Calculated properties

Al on Sc's site next to F on O's site in cubic Sc2O3 in Ia-3 (in its lowest form at each charge) was studied in HSE06 (remark: the supercell may bias an open shell's anisotropy; not checked against measurements), where its defect level E(0/-1) − E$_v$, hydrostatic strain with ΔV/V₀ = -1.5% equals 5.443 eV, its defect level E(0/-1) − E$_v$, hydrostatic strain with ΔV/V₀ = +1.5% equals 5.346 eV, its defect level (0/-1) above E$_v$ with -2% biaxial strain in the (001) plane, in the energetically preferred orientation equals 5.388 eV, its thermodynamic transition level (0/-1) relative to the valence band maximum, uniaxial stress along [110] giving -1% strain, energetically preferred orientation equals 5.384 eV and its thermodynamic transition level (0/-1) relative to the valence band maximum, uniaxial stress along [110] giving +1% strain, energetically preferred orientation equals 5.356 eV.